Simulation summary

| compound | case | method | remark | result |
|---|---|---|---|---|
| (2×1) phase of Cl-covered Si(001) | band of the antisymmetric Si-Cl stretch of Cl bonded to Si (2 modes per cell) at the reacting site after the step SiCl2(g) + Cl* → SiCl3* (at a surface Ge atom next to Ge), 2.4 nm² surface cell | rev-vdW-DF2 | the product may have lower forms | d<sub>avg</sub> of the bonds involved in the stretching mode 2.047 angstrom |
| SiO<sub>2</sub> (amorphous, surface OH: 4.1 nm⁻²) | band of the O-H stretch of OH bonded to Hf and Si (one mode per cell) at the reacting site before the step O-H* + (O)2HfCl2* → (O)3HfCl* + HCl (earlier: HfCl4 binds at O-H and loses Cl as HCl, then the grafted group loses Cl as HCl to another O-H), 1.5 nm² surface cell | r2SCAN+rVV10 | one small patch, and a learned potential made the glass | d<sub>avg</sub> of the bonds involved in the stretching mode 0.971 angstrom; longitudinal Cartesian force constant between the bonded atoms 45.1 eV/Å² |
| hydroxylated (-111)-oriented monoclinic HfO<sub>2</sub> surface with 2.3 × 10¹⁴ terminal and 2.3 × 10¹⁴ bridging OH per cm² | band of the O-H stretch of hydrogen-bonded OH bonded to two Hf (2 modes per cell) at the reacting site before the step OH* + EtSH → SEt* + H2O, 1.3 nm² surface cell | rev-vdW-DF2 | - | d<sub>avg</sub> of the bonds involved in the stretching mode 1.012 angstrom |
| bare α-Al<sub>2</sub>O<sub>3</sub>(0001) slab | band of the antisymmetric Si-C stretch of CH3 bonded to Si (mixed with the rock of CH3 bonded to Si; one mode per cell) at the reacting site after the step SiMe3(NMe2) → SiMe3* + NMe2*, 1.4 nm² surface cell | rev-vdW-DF2 | the product may have lower forms | d<sub>avg</sub> of the bonds involved in the stretching mode 1.875 angstrom |